## Ti2HfMoC4 [P2/m], on the lattice of Ti2WMoC4
DFT-PBEsol results
DOS within ~0.2 eV of EF: 0.339 states/eV per atom

## trigonal SnPbSi [P3m1], in the unit cell of SnGeSi
DFT-PBEsol results
DOS within ~0.2 eV of EF: 0.193 states/eV per atom

## rhombohedral RuCo2Ni2 [R-3m], biaxially strained by +0.8% in the (0001) plane
HISS results
DOS within ~0.2 eV of EF: 0.414 states/eV per atom
spin polarization near the Fermi level: -40.30 %
maximum local spin moment: 1.863 Bohr magnetons

## orthorhombic Li2Ga [Cmcm], +1% axial strain in the [010] direction
DFT-PBEsol results
DOS within ~0.2 eV of EF: 0.239 states/eV per atom
strain energy Es: 0.256 meV/atom
σ_uniaxial (tensile > 0): 0.423 GPa

## tetragonal LaZn3Si [I4mm]
WC results
DOS within ~0.2 eV of EF: 0.275 states/eV per atom

## tetragonal Ca2CoPtN [P4/mmm]
DFT-r2SCAN results
DOS within ~0.2 eV of EF: 0.404 states/eV per atom
G_VRH: 48.38 GPa
Hill-averaged Young's modulus: 124.5 GPa
elastic stiffness constant C11: 152.8 GPa
elastic stiffness constant C12: 36.79 GPa
elastic stiffness constant C13: 53.48 GPa

## rhombohedral PtRh [R-3m]
vdW-DF-cx results
DOS within ~0.2 eV of EF: 1.734 states/eV per atom
mean Fermi velocity ⟨vF⟩: 4.234 10⁵ m/s
directionally averaged bare plasma frequency: 8.672 eV
in-plane Drude plasma frequency: 8.471 eV
free-carrier plasma energy in the c direction: 9.059 eV
ρ × λ (directional average): 3.505 10⁻¹⁶ Ω m²

## tetragonal ZrPd3 [I4/mmm]
r2SCAN+SOC results
DOS within ~0.2 eV of EF: 0.343 states/eV per atom
mean Fermi velocity ⟨vF⟩: 5.360 10⁵ m/s

## TaZr3C4 [Pm-3m]
DFT (LDA) results
DOS within ~0.2 eV of EF: 0.218 states/eV per atom

## cubic CdSn [Pm-3m]
vdW-DF3-opt2 results
DOS within ~0.2 eV of EF: 0.483 states/eV per atom
mean Fermi velocity ⟨vF⟩: 12.17 10⁵ m/s

## tetragonal W4Rh [I4/mmm]
DFT-HSE06 results
DOS within ~0.2 eV of EF: 1.118 states/eV per atom

## triclinic LuO2 [P-1], in the unit cell of LaO2
DFT-HSE06 results
remark: doubtful: a control may not isolate what it is meant to, or may not be quite as described
DOS within ~0.2 eV of EF: 0.156 states/eV per atom

## orthorhombic Au3Cu [Pmm2]
DFT (LDA) results
DOS within ~0.2 eV of EF: 0.322 states/eV per atom
mean Fermi velocity ⟨vF⟩: 10.71 10⁵ m/s

## trigonal BaSrZn2Sn2 [P-3m1]
DFT-PBEsol results
DOS within ~0.2 eV of EF: 0.255 states/eV per atom

## monoclinic LaZnAl [C2/m], in the unit cell of LaNiAl
DFT-HSE06 results
remark: doubtful: a control may not isolate what it is meant to, or may not be quite as described
DOS within ~0.2 eV of EF: 0.299 states/eV per atom

## tetragonal diplatinum silicide, [110]–[001] shear strain: +3.6%
DFT-HSE06 results
DOS within ~0.2 eV of EF: 0.204 states/eV per atom
mean Fermi velocity ⟨vF⟩: 12.51 10⁵ m/s
strain energy Es: 4.420 meV/atom
tangential stress: 2.541 GPa

## tetragonal MnCoZn4 [P4/mmm]
DFT-r2SCAN results
DOS within ~0.2 eV of EF: 0.478 states/eV per atom
spin polarization near the Fermi level: -41.60 %
maximum local spin moment: 3.957 Bohr magnetons

## trigonal Co2Zn2Ge [P-3m1]
optPBE-vdW results
DOS within ~0.2 eV of EF: 0.672 states/eV per atom

## rhombohedral PbSi3Ge4 [R3m]
optB88-vdW results
DOS within ~0.2 eV of EF: 0.136 states/eV per atom

## tetragonal dicopper antimonide [P4/nmm]
HISS results
DOS within ~0.2 eV of EF: 0.232 states/eV per atom

## tetragonal LaRu2Sb2 [I4/mmm]
HSEsol results
DOS within ~0.2 eV of EF: 0.319 states/eV per atom

## tetragonal Mg2ZrIn [P4/mmm]
TM results
DOS within ~0.2 eV of EF: 0.555 states/eV per atom

## MnPt5 [Cmmm]
DFT-PBEsol results
DOS within ~0.2 eV of EF: 1.070 states/eV per atom
spin polarization near the Fermi level: 23.83 %
G_VRH: 92.14 GPa
Hill-averaged Young's modulus: 246.9 GPa
maximum local spin moment: 3.720 Bohr magnetons
Poisson's ratio (Voigt–Reuss–Hill average): 0.340

## rhombohedral Hg3Sn2Se2Te3 [R3m]
DFT-PBEsol results
DOS within ~0.2 eV of EF: 0.333 states/eV per atom